Simulation summary

- reaction Mo(C6H6)2* + O* → Mo(cyclo[CCHCHCHCHCH])(C6H6)* + OH* on Mo(110): rev-vdW-DF2 length of the breaking C-H bond in the transition state 1.52 Å, transition-state H–O distance for the bond being formed 1.19 Å, ν‡ (magnitude of the imaginary frequency, fixed slab) 1266 cm-1, total net Bader charge of the adsorbed species in the TS geometry -1.51 e, zero-point vibrational energy correction to the forward reaction barrier -0.11 eV
- the reaction CH3O* → HCHO* + H* on Al/Co-terminated CoAl(110): rev-vdW-DF2 length of the breaking C-H bond in the transition state 1.49 Å, ν‡ (magnitude of the imaginary frequency, fixed slab) 741 cm-1, total net Bader charge of the adsorbed species in the TS geometry -0.86 e, zero-point vibrational energy correction to the forward reaction barrier -0.16 eV
- reaction CH2CHCCH* + O* → CHCHCCH* + OH* on the Rh(211) surface: rev-vdW-DF2 length of the breaking C-H bond in the transition state 1.46 Å, transition-state H–O distance for the bond being formed 1.18 Å, ν‡ (magnitude of the imaginary frequency, fixed slab) 1247 cm-1, total net Bader charge of the adsorbed species in the TS geometry -1.10 e, zero-point vibrational energy correction to the forward reaction barrier -0.16 eV
- reaction CH3N(CH2)CH3* + O* → CH3N(CH)CH3* + OH* on the W(110) surface: rev-vdW-DF2 length of the breaking C-H bond in the transition state 1.55 Å, transition-state H–O distance for the bond being formed 1.23 Å, ν‡ (magnitude of the imaginary frequency, fixed slab) 1413 cm-1, total net Bader charge of the adsorbed species in the TS geometry -1.47 e, zero-point vibrational energy correction to the forward reaction barrier -0.14 eV
- reaction CH3CH* + O* → CH3C* + OH* on the Ru(0001) surface: rev-vdW-DF2 length of the breaking C-H bond in the transition state 1.50 Å, transition-state H–O distance for the bond being formed 1.38 Å, ν‡ (magnitude of the imaginary frequency, fixed slab) 1445 cm-1, total net Bader charge of the adsorbed species in the TS geometry -1.02 e, zero-point vibrational energy correction to the forward reaction barrier -0.10 eV
- reaction chd* → cyclo[CH2CHCHCHCHCH]* + H* on Si-terminated Mo5Si3(110), chd: 1,3-cyclohexadiene: rev-vdW-DF2 (remark: the barrier may be too low, as DFT didn't follow the whole path) length of the breaking C-H bond in the transition state 1.80 Å, ν‡ (magnitude of the imaginary frequency, fixed slab) 372 cm-1, total net Bader charge of the adsorbed species in the TS geometry -1.24 e, zero-point vibrational energy correction to the forward reaction barrier -0.18 eV
- reaction Ir(acac)(CO)2* → Ir(CH3C(O)CC(CH3)O)(CO)2* + H* on Ir(211), acac: acetylacetonate: rev-vdW-DF2 length of the breaking C-H bond in the transition state 1.52 Å, ν‡ (magnitude of the imaginary frequency, fixed slab) 783 cm-1, total net Bader charge of the adsorbed species in the TS geometry -0.28 e, zero-point vibrational energy correction to the forward reaction barrier -0.18 eV
- splitting of chemisorbed CH2C(CH)CH2 into adsorbed CH2C(C)CH2 and a hydrogen adatom on Al-terminated RuAl(100): rev-vdW-DF2 (remark: the barrier may be too low, as DFT didn't follow the whole path) length of the breaking C-H bond in the transition state 2.03 Å, ν‡ (magnitude of the imaginary frequency, fixed slab) 504 cm-1, total net Bader charge of the adsorbed species in the TS geometry -2.67 e, zero-point vibrational energy correction to the forward reaction barrier -0.13 eV
- reaction tmeda* → CH3N(CH3)CH2CHN(CH3)CH3* + H* on Ni(111), tmeda: tetramethylethylenediamine: rev-vdW-DF2 length of the breaking C-H bond in the transition state 1.61 Å, ν‡ (magnitude of the imaginary frequency, fixed slab) 812 cm-1, total net Bader charge of the adsorbed species in the TS geometry 0.08 e, zero-point vibrational energy correction to the forward reaction barrier -0.21 eV
- reaction cyclo[CCHCHCHCH]* → cyclo[CCCHCHCH]* + H* on Mo/Si-terminated tetragonal MoSi2(110): rev-vdW-DF2 length of the breaking C-H bond in the transition state 1.66 Å, ν‡ (magnitude of the imaginary frequency, fixed slab) 851 cm-1, total net Bader charge of the adsorbed species in the TS geometry -1.75 e, zero-point vibrational energy correction to the forward reaction barrier -0.21 eV
- the reaction Cu(iPr-amd)* → Cu(CH3CH(CH2)NC(CH3)NCH(CH3)CH3)* + H* on Al-terminated θ-CuAl2(001) precovered with 3.8 CH3 per nm², 1.83 nm² cell, iPr-amd: N,N'-diisopropylacetamidinate: rev-vdW-DF2 (remark: the surface itself rearranges; the search may have missed a lower arrangement of the layer) length of the breaking C-H bond in the transition state 1.58 Å, ν‡ (magnitude of the imaginary frequency, fixed slab) 1256 cm-1, total net Bader charge of the adsorbed species in the TS geometry -1.96 e, zero-point vibrational energy correction to the forward reaction barrier -0.19 eV